DFT results

compound & space group & functional & remark & magnetic moment [μ_B/atom] \\
\hline
rhombohedral ZnSbO$_{3}$ & R3 & r2SCAN+rVV10 & - & 0.00 \\
monoclinic Ti$_{3}$NbO$_{8}$ & P2/m & r2SCAN & the magnetic order is undecided & 0.04 \\